Simulation summary

CdTaNi2 (space group P4/mmm) was studied in PET-OMat-S (machine-learned potential), where its elastic constant C44 equals 53.76 GPa, its Poisson's ratio (Hill average) equals 0.331, its longitudinal speed of sound in a polycrystal equals 4.193 km/s, its transverse speed of sound in a polycrystal equals 2.108 km/s and its elastic Debye temperature equals 284.0 K.
Within HSE06+D3(BJ), InNbS3 (space group P2_1/m) (-1% isotropic strain within the (100) plane) is found to have a density of states within about 0.2 eV of the Fermi level of 0.143 states/eV per atom.
Within DFT (r2SCAN), Sr2TaPt4Si3 (space group P-4m2) is found to have a density of states within about 0.2 eV of the Fermi level of 0.516 states/eV per atom, a shear modulus (Hill average) of 45.48 GPa, a Young's modulus (Hill average) of 122.7 GPa, an elastic constant C11 of 195.7 GPa, an elastic constant C12 of 90.74 GPa and an elastic constant C13 of 116.9 GPa.
Within DFT (r2SCAN), Sc2Te3 (space group Fddd) (+1.5% isotropic strain within the (100) plane) is found to have an energy relative to the unstrained cell of 3.203 meV/atom and a mean in-plane stress, positive in tension of 1.153 GPa.
CrSi (space group P2_13) (uniaxial [110] strain of -3%) was studied in DFT (r2SCAN), where its density of states within about 0.2 eV of the Fermi level equals 0.969 states/eV per atom, its energy relative to the unstrained cell equals 12.04 meV/atom and its uniaxial stress, positive in tension equals -10.84 GPa.
Cd4Mn6TeS3Se6 (space group Pm) (FM ordering) was studied in DFT (PBEsol), where its magnetic moment equals 1.50 μB per atom.
C2H6Hg2O6S2 (space group C2/c) (at 3 GPa) was studied in rVV10, where its lowest optical phonon at the zone centre (negative if imaginary) equals 27.30 cm⁻¹.
Within DFT (PBEsol), Zr2V2B3 (space group C2/m) (+1% isotropic strain within the (010) plane) is found to have a calculated band gap of 0.00 eV.
Within DFT (r2SCAN), AgCu2BiF8 (space group I-4) (uniaxial [110] strain of -1.2%) is found to have a volume of 13.3 Å³ per atom.
Within rVV10, IrSnSe4 (space group P2/m) is found to have a volume of 23.4 Å³ per atom.
PbHg3SSe3 (space group P3m1) was studied in vdW-DF, where its volume equals 33.9 Å³ per atom.
Within DFT (r2SCAN), BaSrGe4O6 (space group Amm2) is found to have a hole mass (harmonic mean over directions) of 0.490 m_e.